First-principles data

Formula  Space group  Theory  Shortest center-to-vertex distance in the Si coordination polyhedron [angstrom]  First-shell Si bond distance (max.) [angstrom]
SnSi3O8  P2/m, no. 10  PBEsol  1.785  1.831